Calculated properties

Task: estimate the scalar-relativistic r2SCAN result for the Mg–Pt pair (neutral atoms, isolated) (lowest electronic state found).
Answer: highest occupied one-electron energy level at an internuclear separation of 0.6 Å -5.69 eV, highest occupied one-electron energy level at an internuclear separation of 0.7 Å -5.20 eV, highest occupied one-electron energy level at an internuclear separation of 0.8 Å -4.84 eV, highest occupied one-electron energy level at an internuclear separation of 0.9 Å -4.20 eV, highest occupied one-electron energy level at an internuclear separation of 1 Å -3.74 eV and highest occupied one-electron energy level at an internuclear separation of 1.1 Å -3.41 eV

Task: estimate the HSE06 on r2SCAN geometries result for an O atom (bonded to 4 In at 2.07 to 2.19 Å) in amorphous In-Ga-Zn oxide (In:Ga:Zn = 10:1:1) (defect-free, quenched sample 1) (remark: such values missed their lab check; a learned potential made the glass).
Answer: C_Q(¹⁷O) -2.07 MHz

Q: What does RPBE ΔSCF on r2SCAN+rVV10 geometries give for a surface Al atom (bonded to 6 Ru and 2 Al, and to F of the adsorbate; 0.1 Å above the adsorbate-free surface's top heavy atom; one of 2 alike) beside intact adsorbed WF6 on clean (110) surface of RuAl (coverage 1.00 per nm²) (remark: its lab check passed, but had no case like this; partly dissociated, with a bond stretched by over 18%; its calibration, in a metal, may not carry over; at best metastable, as a reacted form is lower)?
A: The Al 2p3/2 BE (vs. E_F, one-point calibration to experiment) is 72.48 eV.

Task: estimate the HSE06 ΔSCF on r2SCAN geometries result for a metal with a share of the trapped electrons at interstitial H (charge -1; with two electrons trapped on metals) in amorphous Ga2O3 (remark: not checked against measurements; a learned potential made the glass; most sites include a lasting rearrangement of the glass; most sites are probably less stable than at charge +1).
Answer: 1σ scatter in ΔE_B(Ga 2p) over 29 sites where the atom is Ga 0.30 eV